crystal & case & method & remark & mean Br-Hf ICOHP (added Br bonded to 2 Hf) [eV] & mean Br-Hf bond order ICOBI (added Br bonded to 2 Hf) \\
\hline
bare HfO2(001) (monoclinic, rearranged, 5.7 O replaced per nm², 2 Br added per O removed) & lateral cell area of 1.05 nm² & r2SCAN+rVV10 & a rebuilt layer, which a real surface needn't reach; from a provisional projection & -3.05 & 0.51 \\